DFT results

* HgAl2F6 (Fd-3m), interstitial H: r2SCAN+rVV10, against HSE06's band edges EC − ED 3.73 eV, acceptor charge transition level referenced to the VBM 3.38 eV, energy separation between the deepest defect level and the nearest band edge 1.59 eV, ΔE_form(H_i, q = +1) at the VBM 1.20 eV
* tetragonal CsMgTaO4 (I-4, no. 82), aluminum incorporated on the magnesium sublattice (Al_Mg): r2SCAN, against HSE06's band edges EC − ED 0.96 eV, energy separation between the deepest defect level and the nearest band edge 0.96 eV
* monoclinic TiGeO4 (P2/c, no. 13), interstitial fluorine (F_i): r2SCAN, against HSE06's band edges EC − ED 1.55 eV, acceptor charge transition level referenced to the VBM 2.40 eV, energy separation between the deepest defect level and the nearest band edge 1.55 eV
* orthorhombic LiCdTeCl (I2_12_12_1, no. 24), sulfur incorporated on the chlorine sublattice (S_Cl): r2SCAN+rVV10, against HSE06's band edges EC − ED 2.21 eV, dopant acceptor level above the VBM 0.84 eV, energy separation between the deepest defect level and the nearest band edge 0.84 eV
* coesite (silica), interstitial fluorine (F_i): r2SCAN, against HSE06's band edges EC − ED 7.04 eV, acceptor charge transition level referenced to the VBM 1.76 eV, energy separation between the deepest defect level and the nearest band edge 1.76 eV
* tetragonal MgAl2GeAs4 (I-42m, no. 121), interstitial hydrogen (H_i): r2SCAN+rVV10, against HSE06's band edges EC − ED 0.81 eV, acceptor charge transition level referenced to the VBM 1.03 eV, energy separation between the deepest defect level and the nearest band edge 0.81 eV, ΔE_form(H_i, q = +1) at the VBM 0.89 eV
* orthorhombic K2Cu3AlTe4 (C222, no. 21), interstitial hydrogen (H_i): r2SCAN, against HSE06's band edges EC − ED 1.25 eV, acceptor charge transition level referenced to the VBM 0.66 eV, energy separation between the deepest defect level and the nearest band edge 0.66 eV, ΔE_form(H_i, q = +1) at the VBM 1.16 eV
* β-zirconium molybdate, interstitial sodium (Na_i): r2SCAN, against HSE06's band edges EC − ED 0.89 eV, energy separation between the deepest defect level and the nearest band edge 0.89 eV
* cubic LiNbIrAl (F-43m, no. 216), interstitial hydrogen (H_i): a hydrogen-like model (on r2SCAN+rVV10's band mass) (remark: a hydrogen-like estimate) EC − ED 0.00 eV, energy separation between the deepest defect level and the nearest band edge 0.00 eV
* AlSb (P42/mnm), interstitial H: r2SCAN, against HSE06's band edges EC − ED 0.77 eV, acceptor charge transition level referenced to the VBM 0.57 eV, energy separation between the deepest defect level and the nearest band edge 0.57 eV, ΔE_form(H_i, q = +1) at the VBM 1.20 eV
* thortveitite (scandium disilicate) (C2/m, no. 12), interstitial copper (Cu_i): r2SCAN, against HSE06's band edges EC − ED 1.28 eV, acceptor charge transition level referenced to the VBM 5.10 eV, energy separation between the deepest defect level and the nearest band edge 1.59 eV
* PbLa2O4 (Fd-3m), N on O's site: r2SCAN, against HSE06's band edges EC − ED 2.91 eV, acceptor charge transition level referenced to the VBM 0.90 eV, deepest-level depth for N 0.90 eV